Simulation summary

We ran PBE on K₂NaNb₃O₉ [P3m1] and found that its formation energy referenced to the R3m phases of KNbO₃ and NaNbO₃ is 2.494 meV/atom.